First-principles data

cubic MgZrCo₄ (F4̄3m, No. 216), In substituting for Mg (InMg), sublattice concentration 1/4; DFT-PBEsol; density of states within about 0.4 eV of the Fermi level: 1.232 states/eV per atom; spin polarisation near the Fermi level: -42.34 %; largest spin moment on one atom: 0.861 μB
tetragonal ScTiAg₄ (P4/mmm, No. 123), Pd substituting for Ag (PdAg) (next to 5 Ag, 4 Sc and 1 Ti), sublattice concentration 1/16; MS0; density of states within about 0.4 eV of the Fermi level: 0.399 states/eV per atom; spin polarisation near the Fermi level: 8.62 %; net spin moment of the cell: 3.349 μB; largest spin moment on one atom: 0.776 μB
Ba6AgN (R-3), neutral B interstitial, 32-atom cell; DFT-PBEsol; density of states within about 0.4 eV of the Fermi level: 1.130 states/eV per atom
HgP2 (P-3m1), neutral P-on-Hg antisite, 27-atom cell; TASK; density of states within about 0.4 eV of the Fermi level: 0.124 states/eV per atom
tetragonal Zr₃ZnIn₂ (P4/mmm, No. 123), neutral Zn vacancy (VZn), 24-atom simulation cell; HSE12s; density of states within about 0.4 eV of the Fermi level: 0.605 states/eV per atom
hexagonal LaCu₂Ga₃ (P6/mmm, No. 191), neutral Cu self-interstitial (Cuᵢ), 36-atom simulation cell; DFT-PBEsol; density of states within about 0.4 eV of the Fermi level: 0.329 states/eV per atom
hexagonal Ti₄SnBiN₂ (P6̄m2, No. 187), As substituting for Bi (AsBi), sublattice concentration 1/4; DFT-r2SCAN; density of states within about 0.4 eV of the Fermi level: 0.553 states/eV per atom
Ag2Cu (P4/mmm), neutral He interstitial, 24-atom cell; r2SCAN+D3(BJ); density of states within about 0.4 eV of the Fermi level: 0.241 states/eV per atom